At the PBEsol+SOC level, MgTl2SiTeSe3 (space group Cm) shows a direction-averaged hole mass m_h (harmonic mean) of 0.401 m_e.
According to r2SCAN meta-GGA, brookite titanium dioxide (space group Pbca) (+1.8% [001]/[100] shear strain) has a direction-averaged hole mass m_h (harmonic mean) of 1.509 m_e, an energy relative to the unstrained structure of 1.193 meV/atom and a σ_shear of 1.987 GPa. In experiments on unstrained TiO2 (anatase, I41/amd), the hole mass is 0.8 m_e.
According to SCAN+rVV10, VNa2KO4 (space group I-42m) (remark: doubtful) has a direction-averaged hole mass m_h (harmonic mean) of 3.503 m_e.
At the vdW-DF3-opt2 level, C14H10B2Cl4O4 (space group P-1) (remark: doubtful) shows a direction-averaged hole mass m_h (harmonic mean) of 3.381 m_e.
At the MS2 level, Tl6OSe2 (space group P-3m1) shows a direction-averaged hole mass m_h (harmonic mean) of 0.580 m_e.
At the r2SCAN+D3(BJ) level, C20H10N2 (space group P-1) (at 4.5 GPa) (remark: doubtful) shows a direction-averaged hole mass m_h (harmonic mean) of 2.142 m_e.
At the DFT (PBEsol) level, ZnAg2SiSSe3 (space group Cc) shows a direction-averaged hole mass m_h (harmonic mean) of 0.333 m_e and a relative energy vs. the Cm ordering with 67% heteroatomic pairs of -8.161 meV/atom.
According to DFT (PBEsol), LuAlO3 (space group R3m) has a direction-averaged hole mass m_h (harmonic mean) of 0.862 m_e and a median optical transition energy of 8.652 eV.
At the r2SCAN meta-GGA level, AgTaO3 (silver tantalate) (space group C2/m) shows a direction-averaged hole mass m_h (harmonic mean) of 1.374 m_e.
According to r2SCAN meta-GGA, La2Mg3O6 (space group R3m) has a direction-averaged hole mass m_h (harmonic mean) of 2.700 m_e.
According to r2SCAN+D3(BJ)-ATM, C4H6N4O3Se2 (space group P-1) (remark: doubtful) has a direction-averaged hole mass m_h (harmonic mean) of 6.056 m_e.
According to PBEsol+D3(BJ), GeS2 (germanium disulfide) (space group P41212) has a direction-averaged hole mass m_h (harmonic mean) of 0.860 m_e.
At the r2SCAN meta-GGA level, SnAuLuS3 (space group Cmcm) shows a direction-averaged hole mass m_h (harmonic mean) of 0.357 m_e.
According to r2SCAN meta-GGA, MnAlBSnO6 (space group R3) (remark: doubtful) has a direction-averaged hole mass m_h (harmonic mean) of 3.254 m_e.
At the r2SCAN+D3(BJ) level, ZnRbCO3F (space group P-6m2) (remark: doubtful) shows a direction-averaged hole mass m_h (harmonic mean) of 2.399 m_e.
According to LAK, HfTeSe4 (space group P2/m) (remark: doubtful) has a direction-averaged hole mass m_h (harmonic mean) of 0.277 m_e.
According to PBEsol+D3, C7H5Br2NO2 (space group P-1) (at 1 GPa) has a direction-averaged hole mass m_h (harmonic mean) of 2.713 m_e.
According to v2-sregTM, Pb3CdSeTe3 (space group Cm) has a direction-averaged hole mass m_h (harmonic mean) of 0.288 m_e.
According to r2SCAN meta-GGA, Hf2SiGeO8 (space group Pmma) has a direction-averaged hole mass m_h (harmonic mean) of 1.773 m_e.
According to r2SCAN meta-GGA, AlSc4YN6 (space group P2/m) has a direction-averaged hole mass m_h (harmonic mean) of 0.369 m_e.
According to DFT-LDA, cubic perovskite STO (+3% [001]/[110] shear strain) has a direction-averaged hole mass m_h (harmonic mean) of 1.128 m_e, an energy relative to the unstrained structure of 3.833 meV/atom and a σ_shear of 3.559 GPa.
At the r2SCAN meta-GGA level, SrTeWO6 (space group P3) (remark: doubtful: two programs disagree under PBEsol) shows a direction-averaged hole mass m_h (harmonic mean) of 5.457 m_e.
According to rev-vdW-DF2, Kr (krypton) (space group P63/mmc) (at 8 GPa) has a direction-averaged hole mass m_h (harmonic mean) of 1.036 m_e.
At the r2SCAN meta-GGA level, Sr2Al3GaSe8 (space group Pm) shows a direction-averaged hole mass m_h (harmonic mean) of 0.716 m_e.